Simulation summary

Q: What does GGA-PBEsol give for B5AlN4P2 (space group No. 146)?
A: The mean electron mass is 0.78 m_e.

Task: estimate the SevenNet-0 (machine-learned potential) result for RbNa2Au3BiSb (space group No. 160).
Answer: volume 28 Å³/atom